DFT results

Within r2SCAN-D4//PBE0-D3(BJ), the gas-phase reaction InMe2(iPr-amd) → InMe2 + iPr-amd (iPr-amd: N,N'-diisopropylacetamidinato) (remark: not checked against measurements) is found to have a bond dissociation energy at 298 K (as an enthalpy) of 339.6 kJ mol⁻¹.
Within PBEsol on r2SCAN+rVV10 geometries, an unsupported (011) nanosheet comprising 8 cationic layers of orthorhombic Pca21-ZrO₂ (bulk P ∥ c, 1×2 cell, 1 × [F⁻(ads) on the +P face, substitutional F_O on the −P face] per 76 Å² cell) (remark: not checked against measurements) is found to have a bulk energy difference ΔE, parent phase minus monoclinic (P21/c) phase of 52.3 meV per cation.
Within B2GP-PLYP-D3(BJ)//ωB97X-D3(BJ), the gas-phase ion-pair dissociation e⁻ + InHF₂ → InF₂⁺ + H⁻ + e⁻ (remark: not checked against measurements) is found to have a minimum energy thermochemically required for the reaction at 0 K of 11.36 eV.
Within r2SCAN meta-GGA, a nearest-neighbor Hᵢ–Nᵢ pair in gallium nitride (charge +1, C1 symmetry, local vibrational mode: the 7th highest of 7, in a phonon gap) (remark: its lab check passed, but had no case like this) is found to have a change in harmonic wavenumber upon deuteration at the defect's H site of -6.7 cm⁻¹, a H/D wavenumber ratio in the harmonic approximation on deuteration of the defect of 1.017 and a harmonic ¹⁴N → ¹⁵N isotope shift for the defect N atom of -7.2 cm⁻¹.
isolated Au atom on a suspended pristine 1H-TaS₂ monolayer (at its adsorption site) was studied in rev-vdW-DF2, where its Bader partial charge of gold equals 0.22 e, its Hirshfeld-partitioned spin magnetization on Au equals 0.00 μ_B, its total magnetization equals 0 μ_B, its shortest Au–S interatomic distance equals 2.49 Å and its shortest Au–Ta interatomic distance equals 2.94 Å.
Within r2SCAN-D4/SMD//B3LYP-D4, the aqueous cleavage of the B-N bond of B(OH)2-NHSiH3 (a cluster model of SiBN) by F⁻ (3 further explicit waters, etchant at 1 mol/L, associative path) (remark: this method missed its lab check) is found to have a ΔG of the reactant complex vs. separated reactants (25 °C) of 13.1 kJ mol⁻¹, a free energy of the B–F bond-forming transition state TS1 relative to the isolated reactants at 25 °C of 56.4 kJ mol⁻¹, a Gibbs free energy at 25 °C of adduct intermediate Int1 referenced to the infinitely separated reactants of 39.3 kJ mol⁻¹, a relative Gibbs energy of the adduct INT2 (25 °C, separated reactants as zero) of 57.3 kJ mol⁻¹, a Gibbs free energy of TS3 (H transfer) relative to the separated reactants at 25 °C of 58.7 kJ mol⁻¹ and a relative Gibbs energy of intermediate 3 (adduct, 25 °C, separated reactants = 0) of 58.1 kJ mol⁻¹.
Within harmonic transition-state theory on RPBE//rev-vdW-DF2, the reaction Al(C2H5)(EtCp)* → Al(EtCp)* + C2H5* on Al/Ni-terminated NiAl(110) is found to have a 200 °C forward rate constant, log10(k/s⁻¹) of 9.2, a 300 °C forward rate constant, log10(k/s⁻¹) of 9.7, a 400 °C forward rate constant, log10(k/s⁻¹) of 10.0 and a 300 °C reverse rate constant per site at unit coverages, log10(k/s⁻¹) of 6.4.
The reaction Si-Si + H2O → Si-OH + H-Si of one molecule with one Si-Si bond in amorphous SiC:H with a hydrogen content of 42 at.% (simulation cell Si₄₀C₄₄H₆₀) (at the bond with the most stable TS found) was studied in r2SCAN+rVV10 (remark: barely checked against measurements; the glass is a bond-switching model; probably about 0.2 eV too low, to judge by coupled cluster on molecules), where its transition-state energy above the molecule's lowest state beside the bond equals 1.70 eV.
Within ωB97M-V//ωB97X-D3(BJ), the gas-phase ion-pair dissociation e⁻ + SiCl₃I → SiCl₃⁺ + I⁻ + e⁻ (remark: not checked against measurements) is found to have a minimum energy thermochemically required for the reaction at 0 K of 7.90 eV.
near-interface H interstitial in the m-HfO₂(001)/a-SiO₂ stack (4.4 Å into the amorphous SiO2 from interface 2, bonded to 1 O at charge +1, bonded to 1 Si at charge -1, Fermi level at the VBM of monoclinic HfO2, against H2 molecules) was studied in HISS (remark: one site in one model; its depth differs with its charge; not checked against measurements), where its ΔEf, charge state +1 equals -2.90 eV.
tetragonal (P42/nmc) ZrO₂:Sr with Sr at a cation-site fraction of 3.12% and compensating V_O at an O-site fraction of 1.56% (epitaxially strained to the (111) plane of the polar phase at +1% biaxial strain, in its own lowest-energy orientation, single Zr₃₁SrO₆₃ SQS) was studied in DFT (PBEsol) (remark: not checked against measurements; the tetragonal cell is distorted, and is tetragonal only on average), where its smallest of the three pseudocubic lattice parameters equals 5.106 Å, its length of the middle pseudocubic axis equals 5.110 Å and its longest pseudocubic axis equals 5.209 Å.
Ga-doped wurtzite Al₀.₆₇Sc₀.₃₃N with Ga on 8.33% of cation sites ((0001) epitaxial film, biaxial strain of -3%, alloy modelled by one Al₂₈Sc₁₆Ga₄N₄₈ SQS, spatially uniform P reversal passing through hexagonal BN-like layers) was studied in HSE06 on r2SCAN+rVV10 geometries (remark: not checked against measurements), where its transition-state energy for polarization switching, relative to the initial polar state equals 475.9 meV per formula unit.
Within scalar-relativistic LDA, an isolated neutral Ga–Kr atom pair (most stable electronic state found, E = 0 for the dissociated atoms) (remark: not checked against measurements) is found to have an interaction energy at a separation of 2 Å of 2.618 eV, an interaction energy at a separation of 2.2 Å of 1.149 eV, an interaction energy at a separation of 2.4 Å of 0.425 eV, an interaction energy at a separation of 2.6 Å of 0.079 eV, an interaction energy at a separation of 2.8 Å of -0.072 eV and an interaction energy at a separation of 3 Å of -0.125 eV.
Within DFT-LDA, HfO₂, tetragonal, S.G. P42/nmc, cation sites 6.25% Si and 6.25% Ce (σ = 0, single SQS configuration, Hf₂₈Si₂Ce₂O₆₄) (remark: not checked against measurements; the tetragonal cell is distorted, and is tetragonal only on average; the cell is held, and may deform if free) is found to have a one third of the trace of the optical dielectric tensor of 5.23.
the fluorine-decorated oxygen vacancy close to the a-Al₂O₃/bixbyite-In₂O₃(001) interface (a-Al₂O₃ side of interface 1, d = 5.2 Å) was studied in HSE06 hybrid DFT (remark: one site in one model; a nearby site is lower; a lower state of another sort isn't counted; a lower structure may be missing; includes a wider rearrangement of the stack; not checked against measurements), where its energy change on passivation, with atoms drawn from or returned to molecular F₂ and the Fermi energy at the bandgap center of bixbyite-phase In₂O₃ (negative if energy is released) equals -5.39 eV and its passivation reaction energy (negative if exothermic) from HF, releasing 1/2 H2 (Fermi level at mid-gap of bixbyite In2O3) equals -2.49 eV.
Within HSE06 on r2SCAN geometries, In₂O₃:Lu (Ia-3, 6.25% of In sites, [Lu] = 1.9×10²¹ cm⁻³) (neutral dopants periodically arranged on sites of symmetry 2 with 6-fold oxygen coordination, undoped lattice constants from r2SCAN, SOC omitted) (remark: not checked against measurements; another form is close in energy, and other methods may prefer it) is found to have a host-core-aligned shift of the valence band maximum (VBM) with doping of -0.021 eV, a Bloch character retained by the valence band edge of 94 %, a percentage contribution of lutetium to the valence band maximum (VBM) of 0.2 %, a doping-induced conduction band edge shift (aligned at the host cores) of 0.173 eV, an unfolded spectral weight of the conduction band minimum of 97 % and a Lu character of the CBM of 2.0 %.
Within rev-vdW-DF2//r2SCAN+rVV10, the reaction NH2(surface) + 1/2 Cl2(g) → Cl(surface) + 1/2 N2(g) + H2(g) on rearranged form of α-cristobalite SiO2(101) with NH2, after replacing 0.6 NH2 per nm² by Cl (1.63 nm² slab cell) (remark: not checked against measurements; the surface is metastable, as it has a lower form) is found to have a mean differential reaction energy over the range from zero to this coverage of -0.25 eV.
SiH2 adsorbed on bare cubic TaN(100), distorted (coverage 0.65 per nm², intact) was studied in r2SCAN+rVV10 (remark: the thin slab distorts; the surface is metastable, as it has a lower form; a bond of the surface opens), where its surface deformation energy equals 2.34 eV, its energy cost of distorting the adsorbate from its free geometry to its adsorbed geometry equals 0.11 eV, its interaction energy between the deformed adsorbate and the deformed surface equals -7.21 eV, its ΔEc,nl on adsorption (nonlocal dispersion term) equals -0.04 eV, its ZPE change on adsorption equals 0.22 eV and its highest harmonic wavenumber of the adsorbate equals 2205 cm⁻¹.
Within r2SCAN+rVV10, a free-standing (0001) film of 10 cation layers cut from layered hexagonal (P63/mmc) ZnO (indices defined for lattice constants 3.4, 3.4, 4.4 Å, nothing adsorbed) (remark: not checked against measurements) is found to have a mean cation–anion bond length in cation layer 1 (numbered from the surface, average of the two faces) of 2.002 Å, a mean cation–anion bond length in cation layer 2 (numbered from the surface, average of the two faces) of 2.027 Å, a mean cation–anion bond length in cation layer 3 (numbered from the surface, average of the two faces) of 2.027 Å, a mean cation–anion bond length in cation layer 4 (numbered from the surface, average of the two faces) of 2.027 Å and a mean cation–anion bond length in cation layer 5 (numbered from the surface, average of the two faces) of 2.027 Å.
Within scalar-relativistic CCSD(T), a pair of neutral Al atoms in vacuum (most stable electronic state found, E = 0 for the dissociated atoms) (remark: not checked against measurements) is found to have an interaction energy at a separation of 0.8 Å of 105.7 eV, an interaction energy at a separation of 0.9 Å of 68.81 eV, an interaction energy at a separation of 1 Å of 47.08 eV, an interaction energy at a separation of 1.1 Å of 33.50 eV, an interaction energy at a separation of 1.2 Å of 24.44 eV and an interaction energy at a separation of 1.3 Å of 17.79 eV.
The reaction Ni* + 2 Cl* + 2 pyridine(g) → Ni vacancy + NiCl2(py)2(g) (py = pyridine) at a top Ni atom (originally bonded to 5 Cl) on NiCl2(10-14) (1.44 nm² cell) was studied in ωB97M-V//r2SCAN+rVV10 (remark: not checked against measurements; a structure isn't fully relaxed; another spin state is close in energy), where its overall reaction energy per atom removed equals 0.80 eV.
the gas-phase reaction ZnMe(OtBu) → Zn(OtBu) + Me was studied in a collision-limit estimate on ωB97M-V//PBE0-D3(BJ) (remark: not checked against measurements), where its log10(k∞,max/s⁻¹) at 200 °C equals -17.6, its log10(k∞,max/s⁻¹) at 300 °C equals -11.4 and its log10(k∞,max/s⁻¹) at 400 °C equals -7.0.
a freestanding HfO₂ membrane with (100) faces and 3 cation layers, derived from the monoclinic P21/c polymorph (without adsorbed species) was studied in one-shot HSE06 on r2SCAN+rVV10 orbitals and geometries (remark: not checked against measurements; it may have no barrier to the lower form; only metastable), where its surface energy σ (mean of both faces) equals 2.17 J/m2 and its energy above the bulk monoclinic (P21/c) polymorph equals 1228.4 meV per cation.
HCl adsorbed on bare GaSb(110) (coverage 0.63 per nm², intact) was studied in r2SCAN+rVV10, where its surface deformation energy equals 0.07 eV, its energy cost of distorting the adsorbate from its free geometry to its adsorbed geometry equals 0.06 eV, its interaction energy between the deformed adsorbate and the deformed surface equals -0.59 eV, its ΔEc,nl on adsorption (nonlocal dispersion term) equals -0.13 eV, its ZPE change on adsorption equals 0.02 eV and its highest harmonic wavenumber of the adsorbate equals 2070 cm⁻¹.
Within r2SCAN meta-GGA, an In atom (neighbours O at 2.11, 2.17, 2.19, 2.19, 2.22 and 2.23 Å; nearest metal Ga at 3.02 Å; 3.42 Å from the defect) at interstitial H (charge 0; as H on metal; nearest metals Ga at 1.9 Å, Zn at 2.6 Å, Ga at 2.7 Å, Ga at 2.8 Å and In at 2.9 Å) in amorphous In-Ga-Zn oxide (In:Ga:Zn = 2:1:1) (remark: a learned potential made the glass; this method's Ga and In couplings were 30 to 70% too small in two measured radicals; the isotropic part lacks core polarization; this form is never the stable one in HSE06) is found to have a ¹¹⁵In Fermi contact hyperfine coupling of -39.5 MHz, a weakest principal hyperfine coupling to the indium-115 nucleus of -38.5 MHz, a second-strongest principal hyperfine coupling to the indium-115 nucleus of -39.4 MHz and a largest-magnitude eigenvalue of the In-115 hyperfine matrix of -40.8 MHz.
Within r2SCAN-D4//PBE0-D3(BJ), the gas-phase reaction Zr(iBu)(NMe2)3 → Zr(NMe2)3 + iBu (remark: not checked against measurements) is found to have a bond dissociation energy at 298 K (as an enthalpy) of 266.9 kJ mol⁻¹.
the aqueous half-reaction [MnCl3(H2O)3] + e⁻ ⇌ [MnCl3(H2O)2]⁻ + H2O was studied in LC-ωPBE-D3(BJ)/SMD//B3LYP-D4 with no outer waters and a literature proton hydration energy (remark: the same calculation in ωB97M-V/SMD missed its lab check; the method's mean absolute error on like measurements is 0.44 V), where its standard reduction potential vs. SHE equals 1.36 V.
Within r2SCAN+rVV10, C2/m β-Ga₂O₃ as a free-standing (-201) film of 6 cation layers (clean surfaces, biaxial strain ε = -2%, indices of the 12.2 × 3.0 × 5.8 Å bulk cell) (remark: this method missed its lab check) is found to have a bulk-referenced out-of-plane strain between cation planes 1 and 2 (labeled from the surface, two-face average) of -28.0 %, a bulk-referenced out-of-plane strain between cation planes 2 and 3 (labeled from the surface, two-face average) of 6.2 % and a bulk-referenced out-of-plane strain between cation planes 3 and 4 (labeled from the surface, two-face average) of -0.6 %.
Within rev-vdW-DF2//r2SCAN+rVV10, MoOF4 adsorbed on a full inhibitor layer of (dimethylamino)trimethylsilane (bound by SiMe3(NMe2) → SiC5H14N* + ½ H2; 2.0 per nm²) on bare tungsten(110) (in-plane cell area 1.48 nm²) (remark: not checked against measurements) is found to have an energy change on adsorption of the intact molecule (negative if bound) of -1.43 eV.
Within HSE06 on r2SCAN geometries, an O atom (neighbours Ga at 1.84 Å (which has 5 O), Ga at 2.09 Å (6 O), In at 2.20 Å (5 O), Ga at 2.25 Å (4 O); 2.43 Å from the defect) at an O vacancy (charge 0; the missing O was bonded to 3 Ga; nearest metals Ga at 1.5 Å, Ga at 1.7 Å, Ga at 2.3 Å, Ga at 3.1 Å and Zn at 3.1 Å) in amorphous oxide with a metal composition of In:Ga:Zn = 1:4:1 (remark: such values missed their lab check; a learned potential made the glass) is found to have a ¹⁷O C_Q of 2.77 MHz and an asymmetry ηQ of the quadrupole coupling tensor of 0.15.
The Pt_Si defect in 4H-silicon carbide (4H, hexagonal silicon site, +2 charge state, defect density 1e20 cm⁻³, electron-phonon scattering neglected) was studied in HSE06 (partly with r2SCAN force constants) + T-matrix and Boltzmann transport (remark: the same calculation in r2SCAN missed its lab check on dopants that give free carriers; the defect's scattering is probably a little low; from a small supercell, whose images affect the defect strongly), where its average phonon-defect relaxation rate 1/τ at 2 THz, force-constant change only equals 0.081 ns⁻¹, its average phonon-defect relaxation rate 1/τ at 3 THz, force-constant change only equals 0.43 ns⁻¹, its average phonon-defect relaxation rate 1/τ at 4 THz, force-constant change only equals 1.5 ns⁻¹, its average phonon-defect relaxation rate 1/τ at 6 THz, force-constant change only equals 13 ns⁻¹, its average phonon-defect relaxation rate 1/τ at 8 THz, force-constant change only equals 120 ns⁻¹ and its average phonon-defect relaxation rate 1/τ at 12 THz, force-constant change only equals 68 ns⁻¹.
A (111)-oriented surface of orthorhombic hafnium monosilicide (Pnma, No. 62) (outer planes as cut: Hf/Si/Hf/Si at depths of 0.0/0.3/0.4/1.1 Å, axes: 6.9 × 3.8 × 5.2 Å) was studied in r2SCAN+rVV10//rev-vdW-DF2 (remark: not checked against measurements), where its work function φ equals 3.64 eV.